| Formula | Space group | Case | Theory | Remark | Result |
|---|---|---|---|---|---|
| HfNiP | Pnma | neutral P vacancy, 24-atom cell | HSE06 hybrid DFT | - | density of states within about 0.4 eV of the Fermi energy 0.368 states/eV per atom |
| eta-Ti$_3$N$_2$ | - | - | GGA-PBEsol | - | density of states within about 0.4 eV of the Fermi energy 0.540 states/eV per atom |
| Mg2MnSe3 | Cm | neutral Se vacancy (next to 2 Mg and 2 Mn), 30-atom cell, from the pure elements | GGA-PBEsol | not the ground state; doubtful: it relaxed to a cell whose proportions differ from the given one's by over 8% | defect formation energy 3.83 eV |
| CaThI$_6$ | C2/m | - | HISS+SOC | - | electron effective mass m* 0.71 mₑ |
| Ta$_2$WGe$_6$ | C222 | (001) surface plane, 13.4 Å thick layer | GGA-PBEsol | - | surface formation energy 1.78 J m-2 |
| Ta2CrB2 | P4/mbm | - | GGA-PBEsol | - | density of states within about 0.4 eV of the Fermi energy 0.299 states/eV per atom |
| Sc$_4$GeAsTe$_2$ | P2/m | Sb atom occupying an As lattice site, 1 out of 4 | r2SCAN meta-GGA | - | energy of substitution 1.16 eV |
| SrTeO4 | P2/c | (010) surface, 12.1 Å film | HSE06 hybrid DFT | - | surface formation energy 0.40 J m-2 |
| BaSr$_5$N$_3$H$_3$ | P31m | - | GGA-PBEsol | doubtful | orientationally averaged effective hole mass (harmonic average) 2.836 mₑ |
| Z-phase TaCrN | P4/nmm | (100) surface plane, 4.5 Å thick layer | TM | doubtful | net magnetization 0.38 Bohr magnetons per atom |
| KP | P2$_1$2$_1$2$_1$ | (100) surface plane, 15.0 Å thick layer | GGA-PBEsol | - | electron affinity χ 2.47 eV |
| PtNi$_3$ | C2/m | (010) surface plane, 5.2 Å thick layer | HSE06 hybrid DFT | doubtful | WF 4.29 eV |
| AuAg6In2 | C2/m | - | r2SCAN+SOC | - | atomic volume 18.2 Å³ per atom |
| Nb$_6$Mo$_5$Pt | Immm | (001) surface plane, 13.5 Å thick layer | HSE12 | - | calculated E$_{gap}$ 0.00 eV |
| Ba$_2$CaYTe$_4$ | P2/m | Ti atom occupying an Y lattice site, 1 out of 4 | r2SCAN meta-GGA | - | density of states within about 0.4 eV of the Fermi energy 0.305 states/eV per atom; spin polarisation near the Fermi level 12.94 %; total spin magnetic moment of the cell 2.256 μB; maximum site-projected spin moment 2.013 μB |
| FrLuS$_2$ | R-3m | - | r2SCAN+SOC | - | atomic volume 28.5 Å³ per atom |